Calculated properties

rhombohedral Tl6TeO12 (#148), temperature: 300 by Boltzmann equation in PET-MAD, on a structure that the potential relaxed and DFT didn't (remark: without scattering by electrons) -> lattice thermal conductivity along b at 300 K by the Boltzmann equation in a learned potential 2.84 W/(m K), lattice thermal conductivity along c at 300 K by the Boltzmann equation in a learned potential 2.72 W/(m K)